Crystal, Symmetry, System, Functional, Remark, log10 of the vacancy-to-host-atom ratio at which half of the boron is trapped at 100 °C, log10 of the vacancy-to-host-atom ratio at which half of the boron is trapped at 400 °C, log10 of the vacancy-to-host-atom ratio at which half of the boron is trapped at 800 °C
Ti2AlC, P63/mmc, B bound to the Ti vacancy, r²SCAN+rVV10 on rescaled r²SCAN geometries, "not checked against measurements; the lone vacancy reconstructs, with one Al atom moved from its own site to a site of Ti", -10.0, -5.2, -3.0
TiSi2, Fddd, B bound to the Ti vacancy, RPBE on rescaled r²SCAN geometries, not checked against measurements, -4.7, -3.0, -2.1
OsAl, Pm-3m, B trapped at a vacancy of Os, RPBE on rescaled r²SCAN geometries, not checked against measurements, -9.3, -6.0, -4.5
Ir, Fm-3m, B trapped at a vacancy, PBEsol on rescaled r²SCAN geometries, not checked against measurements, -17.9, -10.4, -7.0
Ni3Si, Pm-3m, B bound to the Si vacancy, r²SCAN, not checked against measurements, -33.2, -19.6, -13.4
Cu, Fm-3m, B bound to a monovacancy, RPBE on rescaled r²SCAN geometries, not checked against measurements, -10.3, -6.7, -5.0
TiSi, Pnma, B bound to the Ti vacancy, r²SCAN+rVV10 on rescaled r²SCAN geometries, not checked against measurements, -16.9, -9.6, -6.2
Ni3Al, Pm-3m, B trapped at a vacancy of Ni, PBEsol on rescaled r²SCAN geometries, "not checked against measurements; run without spin, though r2SCAN would give the crystal moments", -6.7, -4.3, -3.1